Compound & Symmetry & System & Theory & Remark & Equilibrium activation energy Q for diffusion via Ir vacancies in the Ir-rich limit, measured from its lowest-energy site [eV] & O-rich equilibrium activation enthalpy of diffusion via V_Ir, with its most stable site as the zero of energy [eV] \\
\hline
IrO$_2$ & P4$_2$/mnm, no. 136 & solute Ru atoms, rich limits from the elemental reference phases or the onset of spontaneous vacancy formation, neglecting secondary compound phases & PBEsol on r2SCAN geometries & the same calculation in r2SCAN missed its lab check; this route is in doubt & 7.46 & 4.81 \\